DFT results

r2SCAN+rVV10 run on F substituting for O at the 180° domain wall on (100) in tetragonal BaTiO3, with a and b clamped to SrTiO3, charge +1, defect at (0.5, 0.5, 0) of the non-polar parent's cell, one defect per 65 Å² of wall finished: minimum F bond length at the lowest-energy domain-wall site = 2.23 Å, Bader charge of F at its most stable site at the domain wall = -0.84 e, min. F bond length (preferred domain) = 2.20 Å, Bader atomic charge of F in the domain where it is most stable = -0.84 e